## Cu (copper) [#225], substitutional Ti-Ti pair on Cu sites, supercell with 108 lattice sites
r²SCAN results
Ti–Ti interatomic distance (most energetically favourable geometry identified): 4.40 Å